{"compound": "Ni₃Sn₄(001) on a LaN(100) substrate", "method": "r²SCAN+rVV10", "remark": "this method failed a lab check: work of separation", "work of separation [J/m²]": 1.36}
{"compound": "Ta₃Sb–In₂AsP(001) interface", "method": "r²SCAN with HSE06 band edges", "remark": "this method failed its lab check", "electron barrier [eV]": 0.04, "hole barrier [eV]": 0.71}